Computed values

Within r²SCAN, EuSnNAs [P3m1] (remark: doubtful) is found to have a density of states within about 0.2 eV of the Fermi energy of 0.669 states/eV per atom and a DOS spin polarization near E_F of 6.89 %. Cd₅Sn [R32, No. 155] (+1% biaxial strain in the (0001) plane) was studied in PBEsol, where its relative change in the (0001) interplanar spacing equals -0.844 %. Within PBE, hcp gold [P6₃/mmc, No. 194] (-0.5% biaxial strain in the (11-20) plane) (remark: without LO-TO splitting) is found to have a highest Γ-point phonon frequency of 133 1/cm. MgMn₂Se₃ [Cmcm, No. 63] was studied in BLYP, where its calculated lowest direct band-gap energy E_dir equals 0.547 eV. Within PBEsol, KBaH₃ [Pm-3m, No. 221] is found to have a calculated lowest direct band-gap energy E_dir of 1.727 eV. Sn₂GeSiO₈ [I-4, No. 82] was studied in PBEsol (remark: doubtful), where its hole effective mass (harmonic mean over directions) equals 9.033 m₀. A two-dimensional (2D) nanosheet of NbWS₄ (+1.5% biaxial strain in its plane) was studied in r²SCAN, where its density of states within about 0.2 eV of the Fermi energy equals 0.372 states/eV per atom, its total energy per atom referenced to zero strain equals 7.049 meV per atom and its mean in-plane stress (σ_xx + σ_yy)/2 (negative in compression) equals 2.399 N/m. Within PBE, In₂GaPAs₂ [Imm2, No. 44] (+1.5% biaxial strain in the (100) plane) is found to have a unit cell dimension a of 4.164 angstrom, a unit-cell edge length b of 4.286 angstrom, a cell parameter along the c axis of 18.22 angstrom, a crystallographic density D_x of 4.904 g cm⁻³, a mean distance to the closest neighbouring atom of 2.570 angstrom and a minimum first-shell distance around As of 2.549 angstrom.